Calculated properties

amorphous In-Ga-O with In:Ga = 3:1, In atom (bonded to 6 O; to 5 O without the defect; 2.64 Å from the defect) at an O vacancy (charge +2; the missing O was bonded to 3 In; nearest metals In at 2.3 Å, In at 2.5 Å, In at 2.6 Å, In at 2.6 Å and Ga at 3.5 Å) by HSE06 on r2SCAN geometries (remark: such values missed their lab check, which had only other elements; a learned potential made the glass) -> indium-115 quadrupolar coupling C_Q 120 MHz
amorphous In-Ga oxide (In:Ga = 1:2), In atom (bonded to 5 O at 2.04 to 2.19 Å), defect-free, quenched sample 2 by r²SCAN (remark: such values missed their lab check, which had only other elements; a learned potential made the glass) -> indium-115 quadrupolar coupling C_Q 323 MHz, asymmetry parameter of the nuclear quadrupole interaction 0.62
amorphous InGaZnO4 of low density (4.75 g/cm³), In atom (bonded to 5 O and 1 H; to 6 O without the defect; 2.20 Å from the defect) at interstitial H (charge -1; as H on metal; nearest metals Zn at 1.7 Å, In at 2.2 Å, In at 2.2 Å, Ga at 2.9 Å and In at 3.3 Å) by LAK on r2SCAN geometries (remark: such values missed their lab check, which had only other elements; a learned potential made the glass; usually not the lowest form at this charge; includes a lasting rearrangement of the glass) -> indium-115 quadrupolar coupling C_Q -227 MHz
amorphous In-Ga oxide (In:Ga = 2:1), In atom (bonded to 6 O at 2.08 to 2.29 Å), defect-free, quenched sample 2 by r2SCAN with semicore states (remark: such values missed their lab check, which had only other elements; a learned potential made the glass) -> indium-115 quadrupolar coupling C_Q 212 MHz
amorphous In-Ga-Zn oxide (In:Ga:Zn = 4:1:1), In atom (bonded to 5 O at 2.05 to 2.30 Å), defect-free, quenched sample 4 by r²SCAN (remark: such values missed their lab check, which had only other elements; a learned potential made the glass; the sign means little, as η is near 1) -> indium-115 quadrupolar coupling C_Q 275 MHz, asymmetry parameter of the nuclear quadrupole interaction 0.92
amorphous indium gallium zinc oxide with an atomic ratio of In:Ga:Zn = 2:1:1, In atom (bonded to 5 O; to 6 O without the defect; 2.47 Å from the defect) at an O vacancy holding one H (charge +1; as H on metal; the missing O was bonded to 4 In; nearest metals In at 2.0 Å, In at 2.3 Å, In at 2.5 Å, In at 2.7 Å and In at 3.6 Å) by r²SCAN (remark: such values missed their lab check, which had only other elements; a learned potential made the glass) -> indium-115 quadrupolar coupling C_Q 344 MHz, asymmetry parameter of the nuclear quadrupole interaction 0.74
amorphous In-Ga-Zn oxide (In:Ga:Zn = 3:1:2), In atom (bonded to 5 O at 2.09 to 2.23 Å), defect-free, quenched sample 1 by r2SCAN with semicore states (remark: such values missed their lab check, which had only other elements; a learned potential made the glass) -> indium-115 quadrupolar coupling C_Q 315 MHz
amorphous indium gallium zinc oxide with an atomic ratio of In:Ga:Zn = 5:1:6, In atom (bonded to 5 O; to 6 O without the defect; 2.67 Å from the defect) at an O vacancy (charge +2; the missing O was bonded to 2 In and 2 Zn; nearest metals In at 2.5 Å, Zn at 2.6 Å, Zn at 2.6 Å, Zn at 2.6 Å and In at 2.7 Å) by LAK on r2SCAN geometries (remark: such values missed their lab check, which had only other elements; a learned potential made the glass) -> indium-115 quadrupolar coupling C_Q 282 MHz